Calculated properties

ZnLa2P2Te [P-6m2], +0.75% biaxial strain in the (0001) plane
functional: DFT (PBE)
lowest zone-centre optic mode frequency (negative when imaginary): 35.10 cm-1

SiGe [P63/mmc]
functional: PET-OMAD-S (machine-learned potential)
lowest zone-centre optic mode frequency (negative when imaginary): 103.1 cm-1

Ge2HfO6Zr [P4/mmm]
functional: SevenNet-l3i5 (machine-learned potential)
lowest zone-centre optic mode frequency (negative when imaginary): -294.2 cm-1

Al4TeSe2S, sheet
functional: DFT (LDA)
lowest zone-centre optic mode frequency (negative when imaginary): 54.26 cm-1

CdSSeZn [Pmm2], at 1 GPa
functional: DFT (PBEsol)
lowest zone-centre optic mode frequency (negative when imaginary): 57.22 cm-1

alpha-cristobalite GeO2
functional: DFT (PBEsol)
lowest zone-centre optic mode frequency (negative when imaginary): 71.40 cm-1

CdO2Zn [P3m1], -1.5% biaxial strain in the (0001) plane
functional: DFT (PBEsol)
lowest zone-centre optic mode frequency (negative when imaginary): 60.80 cm-1

LiMg2Pt [Fm-3m], -0.5% biaxial strain in the (001) plane
functional: DFT (PBE)
lowest zone-centre optic mode frequency (negative when imaginary): 153.3 cm-1

PtW [Pmma]
functional: SevenNet-l3i5 (machine-learned potential)
lowest zone-centre optic mode frequency (negative when imaginary): 45.65 cm-1

In2AlGaSb4 [P3m1]
functional: PET-OMAD-S (machine-learned potential)
lowest zone-centre optic mode frequency (negative when imaginary): 29.69 cm-1

Pb2AsNbO6 [Amm2]
functional: MACE-MPA-0 (machine-learned potential)
remark: doubtful: it relaxed to a cell whose proportions differ from the given one's by over 8%
lowest zone-centre optic mode frequency (negative when imaginary): -105.2 cm-1

KLaO6Ti2 [Amm2]
functional: SevenNet-0 (machine-learned potential)
lowest zone-centre optic mode frequency (negative when imaginary): 58.25 cm-1

CdHgSSe [R3m], -0.5% uniaxial strain along [0001]
functional: DFT (r2SCAN)
lowest zone-centre optic mode frequency (negative when imaginary): 24.74 cm-1

AlSb [F-43m], -2.4% uniaxial strain along [110]
functional: DFT (r2SCAN)
lowest zone-centre optic mode frequency (negative when imaginary): 315.0 cm-1
average high-frequency dielectric constant: 10.16
experimental value: unstrained AlSb (F-43m): electronic permittivity = 10 (300 K)

hcp Re, +0.75% biaxial strain in the (0001) plane
functional: PET-OMAD-S (machine-learned potential)
lowest zone-centre optic mode frequency (negative when imaginary): 114.5 cm-1

SiSn [Pmma], +0.75% biaxial strain in the (001) plane
functional: GFN1-xTB (tight binding)
lowest zone-centre optic mode frequency (negative when imaginary): 15.68 cm-1